Simulation summary

LDA predicts that Pb₅C₃Ge₂ in R3m has a formation enthalpy of 1.14 eV per atom.

r²SCAN predicts that V₂Ni₂N in P4/mmm has a formation enthalpy of -0.41 eV per atom.

r2SCAN+rVV10 predicts that VHfN₂ in P4/mmm (spins ferromagnetic) (remark: doubtful: it includes the strain energy of another functional's geometry) has a formation enthalpy of -1.70 eV per atom.

r2SCAN+rVV10 predicts that Hf2SnSe4Te2 in P3m1 (remark: doubtful: it includes the strain energy of another functional's geometry) has a formation enthalpy of -0.98 eV per atom.

GGA-PBEsol gives HgPbS₂ in R3̄m a formation enthalpy of -0.30 eV per atom.

SevenNet-0 (machine-learned potential) gives InPN₂ in P3m1 a formation enthalpy of 0.09 eV per atom.

RPBE gives Ba4AlSn3 in Pmm2 a formation enthalpy of -0.65 eV per atom.

r²SCAN gives Sn₅ZnSe₆ in Cmm2 a formation enthalpy of -0.31 eV per atom.